crystal, space group, case, functional, remark, result
bare (110) face of tungsten, -, "reaction HfCp(NMe2)3 → Hf(C5H5)(NMe2)2* + NMe2* (HfCp(NMe2)3 = (cyclopentadienyl)tris(dimethylamido)hafnium) at a full inhibitor layer of ethanol (bound by EtOH → C2H5O* + ½ H2; 6.7 per nm²), surface cell area 1.48 nm², p = 10 Pa", transition-state theory on r2SCAN+rVV10, "not checked against measurements; from a constrained structure, not a true saddle; the inhibitors move aside, over an unknown barrier; with estimated vibrations", log10 of the prefactor of the reaction from the adsorbed state in s⁻¹ (250 °C) 8.2; log10 of the rate constant of the reaction from the adsorbed state in s⁻¹ (250 °C) -40.7
the reaction 2 Co(acac)2(g) + 9 Al(CH3)3(g) → Co2Al9(s) + 5/6 CH3CHCH2(g) + 21/2 C2H4(g) + 8 CO(g) + 31/2 CH4(g), -, acac: acetylacetonate, ωB97M(2) with measured sublimation enthalpies and rev-vdW-DF2's formation energy of the solid, the same calculation in ωB97M-V missed its lab check, reaction enthalpy at 298 K 3.07 eV
gas-phase reaction SiEt4 + NH3 → SiEt3(NH2) + C2H6, -, -, ωB97M(2)//PBE0-D3(BJ), not checked against measurements; the barrier from the reactants' complex may be much higher, "activation enthalpy at 298 K (one step, from separated reactants) 228.4 kJ/mol"
gas-phase reaction RhCp(CO)2 + H2 → RhH(CO)2 + CpH, -, -, ωB97M(2)//PBE0-D3(BJ), not checked against measurements, reaction enthalpy at 298 K 206.4 kJ/mol
a-InGaZnO4 (cooling rate 270 K/ps), -, "In atom (bonded to 6 O; 3.53 Å from the defect) at an O vacancy (charge 0; the missing O was bonded to 1 In, 1 Ga and 2 Zn; nearest metals Zn at 1.7 Å, Zn at 1.7 Å, Ga at 1.7 Å, In at 2.4 Å and In at 3.4 Å)", LAK on r2SCAN geometries, "such values missed their lab check, which had only other elements; a learned potential made the glass; includes a lasting rearrangement of the glass; the sign means little, as η is near 1", quadrupole coupling C_Q of ¹¹⁵In -174 MHz
"monolayer MoS2, after adsorbing 8.6 Cl per nm²", -, 1.40 nm² cell, RPBE//r2SCAN+rVV10, "a rebuilt layer, which a real surface needn't reach", shift of the vacuum level from the unmodified surface (against the potential deep in the slab) 1.08 eV
gas-phase dissociative electron attachment e⁻ + In(vinyl)2 → In(vinyl) + C2H3⁻, -, -, ωB97M-V//ωB97X-D3(BJ), not checked against measurements, thermochemical threshold energy at 0 K 0.71 eV
the gas-phase abstraction TiI4 + CH3 → TiI3 + CH3I, -, -, ωB97X-D3(BJ), -, reaction entropy at 298 K and 1 bar 29.8 J/(mol K); zero-point contribution to the reaction enthalpy 16.0 kJ/mol
YPtSn, Pnma, "r2SCAN structure, axes b < a < c", r2SCAN + SOC, -, "product ρλ of resistivity and mean free path (constant mean free path, along a) 28.8 ×10⁻¹⁶ Ω m²; product ρλ of resistivity and mean free path (constant mean free path, along b) 12.5 ×10⁻¹⁶ Ω m²; product ρλ of resistivity and mean free path (constant mean free path, along c) 28.9 ×10⁻¹⁶ Ω m²; product ρλ of resistivity and mean free path (constant mean free path, from the conductivity's mean over directions) 20.1 ×10⁻¹⁶ Ω m²"
interstitial H in amorphous In-Ga-Zn oxide (In:Ga:Zn = 1:4:1), -, mean over 3 sites with 1 In around the site, HSE06, a learned potential made the glass; probably too shallow; leaves out levels buried in the valence band, filled Kohn-Sham level of H relative to the conduction band minimum (charge -1) -2.27 eV
"orthorhombic Pca2₁ HfO2 with Zr on 25% of cation sites, the dopants ordered in consecutive neighbouring cation planes perpendicular to the polar phase's a axis", -, fully relaxed Hf24Zr8O64 supercell, r2SCAN+rVV10, not checked against measurements, mean optical permittivity 4.82
amorphous Ta2O5 with 4.7 OH/nm², -, "reaction O-H* + TaCl5 → O-TaCl4* + HCl (first ligand exchange), 1.27 nm² surface cell", ωB97M-V//r2SCAN+rVV10, r2SCAN+rVV10 missed its lab check on barriers; one patch of a glass that a learned potential made; other bonds change too, "activation barrier (from the adsorbed state) 0.67 eV; transition-state energy (relative to the separated reactants) -1.93 eV; reverse barrier (from an intermediate) 0.07 eV; overall barrier (largest rise from any state to a later one, desorption included) 1.00 eV"
an adlayer of SiH3 on Si-terminated TaSi2(10-12), -, 1.53 nm² cell, rev-vdW-DF2, not checked against measurements, "mean formation energy per adsorbate (0.7 per nm², against SiH4(g) and H2(g)) -0.96 eV; mean formation energy per adsorbate (2.6 per nm², against SiH4(g) and H2(g)) -0.92 eV; mean formation energy per adsorbate (3.9 per nm², against SiH4(g) and H2(g)) -0.88 eV; mean formation energy per adsorbate (5.2 per nm², against SiH4(g) and H2(g)) -0.81 eV"
"thermal ALD of Rh on Rh(111) from Rh(hfac)(CO)2, then O3, then H2", -, "doses: 10 Pa for 2 s then 100 Pa for 10 s then 100 Pa for 10 s, with 5 s purges, hfac: hexafluoroacetylacetonate", a mean-field microkinetic model on optB88-vdW//rev-vdW-DF2 (worse than guessing on published processes), "this model missed its lab check; the model has no sink for the precursor's carbon, so any that stays limits growth", lowest temperature of the ALD window (scanned from 50 to 400 °C) 100 °C
the gas-phase reaction [InMe2(OiPr)]2 → 2 InMe2(OiPr), -, -, a collision-limit estimate on CCSD(T)//PBE0-D3(BJ), not checked against measurements, log10 of an upper bound on the high-pressure rate constant in s⁻¹ (200 °C) -3.1; log10 of an upper bound on the high-pressure rate constant in s⁻¹ (300 °C) 1.1; log10 of an upper bound on the high-pressure rate constant in s⁻¹ (400 °C) 4.0
gas-phase reaction CH3Br → CH3 + Br, -, -, rev-vdW-DF2//PBE0-D3(BJ), -, reaction enthalpy at 298 K 297.2 kJ/mol
surface-bound CH3CH(CH3)OH on silicon-terminated C54-TiSi2(111), -, -, r2SCAN+rVV10//rev-vdW-DF2, the same calculation in rev-vdW-DF2 missed its lab check, "adsorption energy (negative if bound) -0.58 eV; formation energy (against CH4(g), H2O(g) and H2(g)) 1.80 eV"
reaction Mo((CH3)3CN)2(N(CH3)2)(NH3)* → Mo((CH3)3CN)2(N(CH3)2)(NH2)* + H* on Mo/N-terminated β-Mo2N(001), -, -, harmonic transition-state theory on r2SCAN+rVV10//rev-vdW-DF2, "the same calculation in rev-vdW-DF2 missed its lab check on barriers; the program warned about an electronic state; only an estimate, as no saddle converged", "log10 of the forward rate constant in s⁻¹ (200 °C) 8.0; log10 of the forward rate constant in s⁻¹ (300 °C) 8.8; log10 of the forward rate constant in s⁻¹ (400 °C) 9.3; log10 of the backward rate constant in s⁻¹ (300 °C, per site at unit coverages) -5.4"
aqueous [Ru(C6H5O3)(H2O)4]²⁺, -, "octahedral, doublet, ligand bound by 1 carbonyl O and 1 phenolic O; ligand, in any protonation state: maltolate", B3LYP-D4/C-PCM with 12 explicit outer waters, -, mean bond length from Ru to the ligand's phenolic O 1.984 Å; mean bond length from Ru to the ligand's carbonyl O 2.060 Å; mean bond length from Ru to water 2.075 Å; number of hydrogen bonds donated to the outer waters 8; number of hydrogen bonds accepted from the outer waters 4
amorphous In-Ga-Zn oxide (In:Ga:Zn = 1:1:2), -, "Zn atom (bonded to 4 O; 2.29 Å from the defect) at interstitial H (charge +1; as a hydroxyl; nearest metals Zn at 2.3 Å, Ga at 2.4 Å, Ga at 2.7 Å, Zn at 2.9 Å and Zn at 3.1 Å)", r2SCAN, "not checked against measurements; a learned potential made the glass; includes a lasting rearrangement of the glass; without the cell's charged background, about 0.2 eV higher per unit of positive charge; with the core hole its sign may differ", initial-state Zn 1s binding-energy shift (relative to its element's mean in the defect-free film) -0.18 eV; initial-state Zn 1s binding-energy shift (relative to the same atom without the defect) 0.18 eV
the gas-phase dissociative electron attachment e⁻ + Ir(C5Me5)(C2H4)2 → Ir(C2H4)2 + C5Me5⁻, -, -, B2GP-PLYP-D3(BJ)//ωB97X-D3(BJ), not checked against measurements, thermochemical threshold energy at 0 K 2.98 eV
Si (elemental silicon), -, "nitrogen in an interstitial position (N_i), total magnetic moment 0 μB for q = +1 and 1 μB for q = 0", DD-r2SCAN, "other motions may carry the capture; such barriers missed their lab check, and real ones can be far lower", Marcus capture barrier (electron capture at charge +1) 0.68 eV
aqueous cleavage of the Si-O bond of SiF2-O in the ring SiF2O(SiH2O)3 (a cluster model of SiO2) by water, -, associative reaction in pure water with 3 more waters included explicitly, LC-ωPBE-D3(BJ)/SMD//B3LYP-D4, this method missed its lab check, "Gibbs energy barrier at 25 °C (largest rise from the reactants or any minimum reached first) 43.6 kJ/mol; log10 of the Eyring rate per bond in s⁻¹ (25 °C, in pure water) 5.1"
a-InGaZnO (In:Ga:Zn = 1:3:2), -, "Ga atom (neighbours O at 1.85, 1.86, 1.91 and 1.94 Å; H at 1.95 Å; nearest metal In at 2.99 Å; 1.92 Å from the defect) at an O vacancy holding one H (charge 0; as H on metal; the missing O was bonded to 2 Ga and 1 Zn; nearest metals Ga at 1.9 Å, Zn at 1.9 Å, Ga at 2.5 Å, Ga at 3.2 Å and In at 3.4 Å)", r2SCAN, not checked against measurements; a learned potential made the glass; this method's Ga and In couplings were 30 to 70% too small in two measured radicals; the isotropic part lacks core polarization; this form is never the stable one in HSE06, isotropic ⁶⁹Ga hyperfine coupling 80.8 MHz; principal ⁶⁹Ga hyperfine value (smallest in size) 76.8 MHz; principal ⁶⁹Ga hyperfine value (middle in size) 77.0 MHz; principal ⁶⁹Ga hyperfine value (largest in size) 88.7 MHz
orthorhombic HfAl, Cmcm, interstitial hafnium (Hf_i), PBEsol, the same calculation in r2SCAN missed its lab check on diffusion in compounds; its lowest form is Hf on Al's site plus Al interstitial; a lower path may exist, "migration barrier (along b) 1.68 eV; activation energy of diffusion, formation plus migration (along b, stoichiometric crystal at 300 °C) 5.46 eV; migration barrier counted from the lowest metastable state on its path (along b) 1.52 eV"
neutral Na atom interacting with a neutral Ga atom in vacuum, -, "pair energy minus the sum of the isolated-atom energies, lowest state found", scalar-relativistic LDA, not checked against measurements, interaction energy (0.45 Å apart) 921.0 eV; interaction energy (0.5 Å apart) 677.4 eV; interaction energy (0.6 Å apart) 391.7 eV; interaction energy (0.7 Å apart) 240.1 eV; interaction energy (0.8 Å apart) 144.3 eV; interaction energy (0.9 Å apart) 86.77 eV
4H-carborundum, -, "substitutional sulfur impurity at the silicon site (SSi), k configuration on the Si sublattice, M(q = +1) = 1 μ_B, M(q = 0) = 0 μ_B", HISS, the same atoms are lower as another defect; such values missed their lab check, "relaxation energy (charge +1, from the geometry of charge 0) 0.49 eV; Huang Rhys factor (charge +1, from the geometry of charge 0) 7.2; effective phonon energy (charge +1, along the +1/0 configuration coordinate) 62 meV; relaxation energy (charge 0, from the geometry of charge +1) 0.48 eV; Huang Rhys factor (charge 0, from the geometry of charge +1) 6.9; effective phonon energy (charge 0, along the +1/0 configuration coordinate) 63 meV"
F-43m 3C-SiC with 0.926% N occupancy of the Si site (4.5×10²⁰ cm⁻³), -, "periodic impurity array (q = 0), undoped r2SCAN latt. params., site sym. 3m, w/o SOC", LAK on r2SCAN geometries, not checked against measurements, shift on doping of the lowest level into which the valence band edge splits (minority spin) -0.127 eV; spectral weight of the lowest level into which the valence band edge splits (minority spin) 21 %; shift on doping of the second-lowest level into which the valence band edge splits (minority spin) -0.001 eV; spectral weight of the second-lowest level into which the valence band edge splits (minority spin) 66 %; shift on doping of the third-lowest level into which the valence band edge splits (minority spin) 0.493 eV; spectral weight of the third-lowest level into which the valence band edge splits (minority spin) 11 %
C, Fd-3m, "interstitial As, charge +1, 2 unpaired electrons, no free-carrier scattering, 1e20 defects/cm³", r2SCAN + T-matrix and Boltzmann transport, this method missed its lab check on dopants that give free carriers; leaves out scattering by the defect's spin or reorientation, "lattice thermal conductivity at 300 K (with only the defect's force-constant change, as if it had no mass) 495 W/(m K)"
o-Hf0.5Zr0.5O2(100) on a-SiO2, -, O atom (bonded to 2 Zr at 2.06 to 2.23 Å and 2 Hf at 2.26 to 2.35 Å; 2.2 Å from the defect's centre; 2.4 Å into the orthorhombic Hf0.5Zr0.5O2 from the interface) at an O vacancy (charge +1; spin moment 1 μB; 3.0 Å into the orthorhombic Hf0.5Zr0.5O2 from the interface) in a stack, PBEsol ΔSCF on HSE06 geometries, atoms' shifts narrowly missed their lab check; one small model of the interface; the alloy is an ordered stand-in, initial-state part of the O 1s shift (relative to the same atom without the defect) 0.29 eV; final-state (screening) part of the O 1s shift (relative to the same atom without the defect) -0.15 eV
gas-phase reaction Ti(NEtMe)(OMe)3 → Ti(NEtMe)(OMe)2 + OMe, -, -, a collision-limit estimate on r2SCAN-D4//PBE0-D3(BJ), not checked against measurements, log10 of an upper bound on the high-pressure rate constant in s⁻¹ (200 °C) -25.2; log10 of an upper bound on the high-pressure rate constant in s⁻¹ (300 °C) -17.5; log10 of an upper bound on the high-pressure rate constant in s⁻¹ (400 °C) -12.1
gaseous GeH2(AsH3), -, name: (arsine)dihydridogermanium, ωB97M-V without VV10//ωB97X-D3(BJ), -, dipole moment 3.17 D